First-principles data

At the PET-MAD-S 1.6+D3(BJ) (machine-learned potential) level, PN<sub>2</sub>Cl<sub>5</sub> in P1 shows a min. optical phonon freq. at Γ (imag. as negative) of 37.62 cm⁻¹.
According to PET-OMAD-S+D3(BJ) (machine-learned potential), NaLiGa<sub>2</sub>Se<sub>4</sub> in I-4 has a min. optical phonon freq. at Γ (imag. as negative) of 47.45 cm⁻¹.